hybrid DFT (HSE06) run on substitutional Mg on the B site next to V_N in suspended monolayer h-BN finished: most stable charge with Fermi level in mid gap = 0.00 e, highest stable charge = 0.00 e, lowest stable charge = -1 e
rev-vdW-DF2 run on adsorbed Cl atom on an isolated WS₂ monolayer (2H polytype) with both in-plane lattice constants expanded by 2% finished: most stable charge with Fermi level in mid gap = 0.00 e
dielectric-dependent range-separated hybrid r2SCAN run on an adatom of Si on free-standing monolayer phosphorene finished: most stable charge with Fermi level in mid gap = 0.00 e, highest stable charge = 1 e, lowest stable charge = 0.00 e
rev-vdW-DF2 run on interstitial H inside the layer in free-standing monolayer 1T-PtS2 finished: most stable charge with Fermi level in mid gap = 0.00 e
hybrid DFT (HSE06) run on Si2ON2 (space group Cmc21), Cr on Si's site, with the pure elements as reservoirs (remark: a hybrid suits this metal reservoir poorly; not checked against measurements) finished: most stable charge with Fermi level in mid gap = -1 e
hybrid DFT (HSE06) run on Pb on Te's site in free-standing monolayer 2H-MoTe2 (remark: a charge is only barely stable) finished: most stable charge with Fermi level in mid gap = 0.00 e, highest stable charge = 1 e, lowest stable charge = -1 e
hybrid DFT (HSE06) run on calcium atom replacing tungsten in a free-standing 2H-WSe₂ monolayer (remark: a charge is only barely stable) finished: most stable charge with Fermi level in mid gap = -1 e, highest stable charge = 1 e, lowest stable charge = -2 e
hybrid DFT (HSE06) run on single chlorine atom adsorbed on a suspended SnO monolayer finished: most stable charge with Fermi level in mid gap = -1 e, highest stable charge = 1 e, lowest stable charge = -1 e